Q: What does hybrid DFT (HSE06) give for the Hg$_\text{Ga}$ defect (site 2 of 6) in a sheet of Ga$_6$Te$_5$Se (substituted fraction x = 1/18) (remark: doubtful)?
A: The conduction band minimum below the vacuum level is 4.83 eV.

Q: What does r2SCAN+rVV10 give for the (100) surface of Sr2ZnPBi (Cmc21) (8.8 Å film)?
A: The surface energy per unit area is 0.76 J/m2.

Q: What does hybrid DFT (HSE06) give for a (101)-oriented tetragonal AuAgIn$_4$ surface (P4/mmm) (7.6 Å thick)?
A: The E$_{vac}$ − E$_F$ is 3.89 eV.

Q: What does DFT (PBEsol) give for orthorhombic Gd$_2$Ni$_8$SiGe (Immm)?
A: The net magnetization is 1.18 μB per atom.